{"formula": "Mo2W2ReS9Te", "sg": "No. 8", "xc": "MACE-MPA-0 (machine-learned potential)", "remark": "doubtful: it includes the strain energy of another functional's geometry", "energy relative to the composition-weighted average of Mo4ReS9Te and W4ReS9Te in their Cm forms [meV per atom]": -0.014}